Simulation summary

monoclinic ScAl<sub>3</sub>O<sub>6</sub> in #6, keeping the GaAl<sub>3</sub>O<sub>6</sub> lattice by DFT (PBE) (remark: doubtful) -> hole effective mass (harmonic mean over directions) 2.286 m_0
tetragonal ZnSnO<sub>2</sub> in #99 by DFT-LDA -> hole effective mass (harmonic mean over directions) 0.955 m_0
PtPdS<sub>4</sub>, 2D slab, under an in-plane biaxial strain of +1.5% by DFT (PBE) -> hole effective mass (harmonic mean over directions) 0.941 m_0
tetragonal zinc(II) fluoride, biaxially strained by +1.6% in the (001) plane by DFT-LDA (remark: doubtful) -> hole effective mass (harmonic mean over directions) 1.642 m_0
trigonal GaAl<sub>2</sub>Sb<sub>2</sub>As in #156 by mBJ (remark: doubtful: the gap is so narrow that the bands may be inverted) -> hole effective mass (harmonic mean over directions) 0.173 m_0
tetragonal HfZrC<sub>2</sub>O<sub>8</sub> in #119, under an applied pressure of 3 GPa by DFT (PBEsol) (remark: doubtful: the k-points may have missed a band edge, or a crossing of bands) -> hole effective mass (harmonic mean over directions) 2.130 m_0
tetragonal ordered Sn<sub>0.1</sub>Si<sub>0.4</sub>Ge<sub>0.5</sub> in #82, -0.5% uniaxial strain parallel to [001] by optB86b-vdW -> hole effective mass (harmonic mean over directions) 0.164 m_0
orthorhombic GaAl<sub>2</sub>BAs<sub>4</sub> in #25 by DFT (r2SCAN) -> hole effective mass (harmonic mean over directions) 0.221 m_0
H4MgO2BrCl in Cm by MS2 (remark: doubtful) -> hole effective mass (harmonic mean over directions) 1.631 m_0
cubic thallium monobromide in #221, keeping the TlCl lattice by DFT (PBEsol) -> hole effective mass (harmonic mean over directions) 0.221 m_0 [observed: unstrained TlBr (cubic, Pm-3m): hole mass = 0.7 m_e (polaron)]
cubic ordered AlAs<sub>0.5</sub>P<sub>0.5</sub> in #216 by DFT (PBE) -> hole effective mass (harmonic mean over directions) 0.286 m_0
B<sub>2</sub>PN, 2D slab, uniaxial ε = +0.8% along the shortest lattice translation by LAK -> hole effective mass (harmonic mean over directions) 0.303 m_0
tetragonal SrCa<sub>2</sub>F<sub>6</sub> in #139, biaxially strained by -1% in the (001) plane by DFT-LDA -> hole effective mass (harmonic mean over directions) 1.880 m_0, strain energy 1.566 meV per atom, average in-plane stress (tensile positive) -1.908 GPa
monoclinic Rb<sub>2</sub>N<sub>2</sub>O<sub>3</sub>Se<sub>2</sub>S in #6, biaxially strained by -0.8% in the (001) plane by DFT (PBEsol) (remark: doubtful) -> hole effective mass (harmonic mean over directions) 2.971 m_0
trigonal W<sub>2</sub>TeO<sub>9</sub> in #164 by DFT (PBEsol) (remark: doubtful) -> hole effective mass (harmonic mean over directions) 1.506 m_0
tetragonal lithium gallium nitride in #141 by DFT (PBEsol) -> hole effective mass (harmonic mean over directions) 0.901 m_0
monoclinic Sc<sub>5</sub>InN<sub>6</sub> in #12, ε<sub>biax</sub> = +3% in the (001) plane, all other strains zero by DFT (PBEsol) -> hole effective mass (harmonic mean over directions) 0.517 m_0, average in-plane stress (tensile positive) 12.54 GPa
MgZn2In2O6 in R3m, +1.6% biaxial strain in the (0001) plane by DFT (PBEsol) (remark: doubtful) -> hole effective mass (harmonic mean over directions) 1.436 m_0
rhombohedral Sc<sub>2</sub>In<sub>3</sub>Al<sub>2</sub>N<sub>7</sub> in #160, +0.5% uniaxial strain parallel to [0001] by DFT (PBEsol) -> hole effective mass (harmonic mean over directions) 0.584 m_0, strain energy 0.301 meV per atom, longitudinal stress in uniaxial tension (+) or compression (−) 1.918 GPa
rhombohedral SnSi<sub>6</sub>C<sub>7</sub> in #160, +1.5% uniaxial strain parallel to [11-20] by DFT (PBE) -> hole effective mass (harmonic mean over directions) 0.613 m_0, strain energy 3.040 meV per atom, longitudinal stress in uniaxial tension (+) or compression (−) 5.759 GPa
trigonal ScGe<sub>2</sub>SbTe<sub>5</sub> in #156, biaxially strained by +1.5% in the (0001) plane by rev-vdW-DF2 -> hole effective mass (harmonic mean over directions) 0.128 m_0, strain energy 3.064 meV per atom, average in-plane stress (tensile positive) 1.140 GPa
WSSe, 2D slab by GLLB-SC -> hole effective mass (harmonic mean over directions) 0.404 m_0
tetragonal ordered Cd<sub>0.8</sub>Zn<sub>0.2</sub>Se in #119 by PBEsol+D3(BJ) -> hole effective mass (harmonic mean over directions) 0.179 m_0
Ce2CdHgO6 in R32, +3.6% biaxial strain in the (11-20) plane by DFT (PBEsol) (remark: doubtful) -> hole effective mass (harmonic mean over directions) 3.212 m_0
tetragonal Sc<sub>3</sub>InAlN<sub>5</sub> in #107, biaxially strained by +2% in the (110) plane by DFT (PBE) -> hole effective mass (harmonic mean over directions) 0.348 m_0
Mo4S3Se4Te in Cm by r²SCAN+D3(BJ) -> hole effective mass (harmonic mean over directions) 0.996 m_0
WMoO6 in P4212 by DFT-LDA (remark: doubtful) -> hole effective mass (harmonic mean over directions) 1.712 m_0
orthorhombic potassium metatitanate in #71 by PBE+U (remark: doubtful) -> hole effective mass (harmonic mean over directions) 1.250 m_0
monoclinic SnMgSiGeN<sub>4</sub> in #8, biaxially strained by -1% in the (001) plane by DFT-LDA (remark: doubtful) -> hole effective mass (harmonic mean over directions) 0.620 m_0
HfSi3O8 in C2, +0.8% uniaxial strain along [001] by WC (remark: doubtful) -> hole effective mass (harmonic mean over directions) 1.998 m_0
cubic Mg<sub>4</sub>ZrN<sub>4</sub> in #215, ε<sub>biax</sub> = +1.5% in the (001) plane, all other strains zero by rVV10 -> hole effective mass (harmonic mean over directions) 1.250 m_0
HfS2 in P63mc by GLLB-SC -> hole effective mass (harmonic mean over directions) 0.893 m_0